Computed values

Within rev-vdW-DF2//r2SCAN+rVV10, the reaction O-H* + SiH3(NiPr2) → O-SiH2(NiPr2)* + H2 (first ligand exchange) on amorphous SiO2 with 4.1 OH per nm² (1.45 nm² cell) (remark: not checked against measurements; includes a rearrangement after desorption; one patch of a glass that a learned potential made) is found to have a desorption energy of the gas-phase product of -0.24 eV.
Within DFT-r2SCAN, an O atom (bonded to 1 In, 2 Ga and 1 Zn; 2.73 Å from the defect) at interstitial H (charge -1; as H on metal; nearest metals Ga at 1.6 Å, Zn at 2.4 Å, Ga at 3.3 Å, Zn at 3.4 Å and Zn at 3.5 Å) in low-density amorphous InGaZnO4 (4.75 g/cm³) (remark: not checked against measurements; a learned potential made the glass; usually not the lowest form at this charge; without the cell's charged background, about 0.2 eV higher per unit of positive charge; with the core hole its sign may differ) is found to have a ΔE_B(O 1s, initial state) with respect to the pristine-film O average of 0.45 eV and a defect-induced initial-state shift in the O 1s binding energy of the same atom of -0.30 eV.
Within RPBE//rev-vdW-DF2, the reaction Ru(CH2CHCHCH2)(PhEt)* → Ru(CH2CHCHCH)(PhEt)* + H* on Ru(0001) precovered with 3.8 NH per nm² (1.59 nm² cell, PhEt: ethylbenzene) is found to have an E_TS − E(gas-phase reactant) of 1.73 eV and a coverage-induced shift of the transition-state energy from its clean-surface value, both relative to the gas phase of 1.29 eV.
Sn segregated at the Σ5 (210)[001] symmetric tilt grain boundary in fcc Rh (Rh substitutional site, 2.8 Å off the boundary plane, 1 solute/0.81 nm²) was studied in DFT-r2SCAN (remark: this method missed its lab check), where its energy of the segregated solute minus that of the solute on a substitutional site in bulk Rh equals -0.16 eV.
Within r2SCAN ΔSCF on r2SCAN+rVV10 geometries, an O atom (bonded to H and C, and to Hf of the surface; donating an H bond to O) of intact adsorbed acetylacetone (enol) on bare monoclinic HfO2(001) (coverage 0.95 per nm²) (remark: not checked against measurements; the surface is metastable, as it has a lower form; at best metastable, as a reacted form is lower; a bond of the surface opens) is found to have a core-level O 1s binding-energy shift (relative to O bonded to H and C in gaseous Hacac) of -0.23 eV, an initial-state part of the O 1s shift (relative to O bonded to H and C in gaseous Hacac) of 1.05 eV and a final-state (screening) part of the O 1s shift (relative to O bonded to H and C in gaseous Hacac) of -1.28 eV.
A surface Mo atom (bonded to 10 Mo, and to 3 C of the adsorbate; level with the adsorbate-free surface's top heavy atom) beside the adsorbed product of the step aniline → NHPh* + H* (aniline dissociates at a bond to H) on pristine molybdenum (110) substrate (coverage = 0.89/nm2) was studied in RPBE ΔSCF on r2SCAN+rVV10 geometries (remark: its lab check passed, but had no case like this; the product may have lower forms), where its Mo 3d5/2 core-electron binding energy (CEBE) from E_F on a scale anchored to one measured line equals 227.68 eV and its Mo 3d5/2 core-level shift with respect to the substrate line equals -0.21 eV.
Within r2SCAN ΔSCF on r2SCAN+rVV10 geometries, a surface W atom (bonded to 10 W, and to S of the adsorbate; 0.1 Å above the adsorbate-free surface's top heavy atom; one of 2 alike) beside intact adsorbed MeSH on pristine tungsten (110) substrate (coverage = 0.88/nm2) (remark: its lab check passed, but had no case like this; at best metastable, as a reacted form is lower) is found to have a W 4f7/2 core-electron binding energy (CEBE) from E_F on a scale anchored to one measured line of 31.20 eV, a W 4f7/2 core-level shift with respect to the substrate line of -0.20 eV, a W 4f7/2 core-level shift excluding final-state screening, relative to the same line of the substrate of -0.05 eV and a W 4f7/2 core-level shift from the substrate line (final-state part only) of -0.15 eV.
Within transition-state theory on r2SCAN+rVV10, the reaction OH* → O* + H* (decomposition of an adsorbed fragment; the group's H moves to a surface Si atom that is two bonds from its site, and its O atom bonds to a surface Si atom that is bonded to its site) at the two atoms of one dimer (Si-OH and Si-H) on otherwise clean Si(001)-2×1 (2.36 nm² cell) (remark: this method missed its lab check on barriers; a spin crossing wasn't calculated; its electronic state is in doubt) is found to have a log₁₀ of the first-order rate constant for crossing the barrier from the start of the path, in s⁻¹, at 400 °C of 1.0, a log₁₀ of the first-order rate constant for crossing the barrier from the start of the path, in s⁻¹, at 600 °C of 3.6, a log₁₀ of the first-order rate constant for crossing the barrier from the start of the path, in s⁻¹, at 800 °C of 5.3 and a log₁₀ of the first-order rate constant for crossing the barrier from the start of the path, in s⁻¹, at 1000 °C of 6.4.
Within B2GP-PLYP-D3(BJ)//ωB97X-D3(BJ), the gas-phase dissociation CFBr2 → CFBr + Br (remark: not checked against measurements) is found to have an energy required to break the bond at T = 0 K of 1.97 eV.
Within DFT-HSE06, a Rh_i center in sapphire (Al2O3) (spin-polarized, total moment 0 μB at charge state +3 and 1 μB at charge state +2, not the lowest-energy structure but a metastable one at charge state +3) (remark: such values missed their lab check) is found to have a PL FWHM (0 K, electron capture, initial charge +3) of 0.82 eV and an emission FWHM at 0 K for hole capture in charge state +2 of 0.81 eV.
Within DFT-HSE06, S on N's site in h-BN in P63/mmc (remark: this method missed its lab check) is found to have a most positive stable charge state of 1 e and a lowest value of q among the stable charge states of -1 e.
An Al_Si center in sinoite (Si2N2O) (charge +1, spin 1, about C1 symmetry, nucleus: O with 2 Si at 1.60 to 1.64 Å, 2.65 Å from the atom with the most spin, mean of 2 alike) was studied in r2SCAN on HSE06 geometries (remark: in a test radical the isotropic part was over 25% off the all-electron value), where its ¹⁷O isotropic hyperfine coupling constant equals -5.50 MHz and its A_dip(¹⁷O) (A∥ = A_iso + 2A_dip) equals -2.85 MHz.